Simulation summary

[r²SCAN on r²SCAN+rVV10 geometries] borophosphosilicate glass with three B and two P to 14 Si (modelled as Si28B6P4O75), reaction P=O + HCl → P(Cl)-OH of one molecule with one P=O bond, at one 1.45 Å bond picked for a low transition state, with the attacked P bonded to 4 O, and the double bond's O to 1 P (remark: not checked against measurements; the glass is a bond-switching model): initial-state energy (molecule next to the bond) referenced to the free gas and the bare glass = -0.24 eV
[rev-vdW-DF2 on r²SCAN+rVV10 geometries] amorphous SiBCN with 8 at.% H (Si28B24N54C8H10 model), reaction Si-N + CH3OH → Si-OCH3 + H-N of one molecule with one Si-N bond, at one 1.75 Å bond picked as typical, with the attacked Si bonded to 4 N, and the leaving N to 3 Si at angles of 99° and 125° to the bond (remark: not checked against measurements; the glass is a bond-switching model; this glass's gap and easiest reactions may be those of defects): initial-state energy (molecule next to the bond) referenced to the free gas and the bare glass = -0.94 eV
[r²SCAN+rVV10] a-Si:H with C_H = 10 at.% (simulation cell: H12Si108), reaction Si-H + CH3OH → Si-OCH3 + H2 of one molecule with one Si-H bond, at one 1.5 Å bond picked as typical, with the attacked Si bonded to H at 1.50, Si at 2.33, Si at 2.35 and Si at 2.48 Å, and the leaving H to 1 Si (remark: not checked against measurements; a learned potential made the glass; some cells of the glass have a lower form): initial-state energy (molecule next to the bond) referenced to the free gas and the bare glass = -0.20 eV
[rev-vdW-DF2 on r²SCAN+rVV10 geometries] a-SrTiO3, reaction Sr-O + H2 → Sr-H + H-O of one molecule with one Sr-O bond, at one 2.36 Å bond picked as typical, with the attacked Sr bonded to 8 O, and the leaving O to 1 Ti and 3 Sr at angles of 102°, 110° and 118° to the bond (remark: not checked against measurements; a learned potential made the glass; the search is unsure in glasses with a metal): initial-state energy (molecule next to the bond) referenced to the free gas and the bare glass = 0.16 eV
[r²SCAN on r²SCAN+rVV10 geometries] amorphous Al2SiO5, reaction Si-O + HCl → Si-Cl + H-O of one molecule with one Si-O bond, at one 1.57 Å bond picked for a low transition state, with the attacked Si bonded to 4 O, and the leaving O to 1 Si and 1 Al at an angle of 134° to the bond (remark: not checked against measurements; a learned potential made the glass; other bonds change too; the search is unsure in glasses with a metal; includes a lasting rearrangement of the glass): initial-state energy (molecule next to the bond) referenced to the free gas and the bare glass = 0.58 eV
[r²SCAN on r²SCAN+rVV10 geometries] a-As2Se3, reaction As-Se + HF → As-F + H-Se of one molecule with one As-Se bond, at one 2.4 Å bond picked as typical, with the attacked As bonded to 3 Se, and the leaving Se to 2 As at an angle of 106° to the bond (remark: not checked against measurements; a learned potential made the glass): initial-state energy (molecule next to the bond) referenced to the free gas and the bare glass = -0.19 eV
[r²SCAN on r²SCAN+rVV10 geometries] low-density amorphous SiO2, reaction Si-O + H2 → Si-H + H-O of one molecule with one Si-O bond, at one 1.63 Å bond picked for a low transition state, with the attacked Si bonded to 4 O, and the leaving O to 2 Si at an angle of 125° to the bond (remark: not checked against measurements; the glass is a bond-switching model): initial-state energy (molecule next to the bond) referenced to the free gas and the bare glass = -0.03 eV
[r²SCAN on r²SCAN+rVV10 geometries] glassy SiO_x at x = 1.75 (Si40O70 structural model), reaction Si-O + HCl → Si-Cl + H-O of one molecule with one Si-O bond, at one 1.65 Å bond picked for a low transition state, with the attacked Si bonded to 3 O and 1 Si, and the leaving O to 2 Si at an angle of 135° to the bond (remark: not checked against measurements; the glass is a bond-switching model): initial-state energy (molecule next to the bond) referenced to the free gas and the bare glass = -0.05 eV